Computed values

Crystal	System	Functional	Remark	Energetically favoured defect charge q throughout the energy gap of 4H-SiC [e]
O vacancy with added H and Cl near the interface of nitrided SiO2 on the polar faces of 4H-SiC	0.9 Å from interface 1 on the nitrided amorphous SiO<sub>2</sub> side, Si face (0001) of 4H-SiC	HSE06	one site in one model; shallow levels aren't counted	0.00
one C atom replacing Si in the vicinity of the Al<sub>2</sub>O<sub>3</sub>/4H-SiC(0001) interface	Al<sub>2</sub>O<sub>3</sub> on Si-face 4H-SiC(0001), interface 1, 4.2 Å deep in the 4H-SiC, site with 4 C neighbours	HISS	one site in one model; shallow levels aren't counted	0.00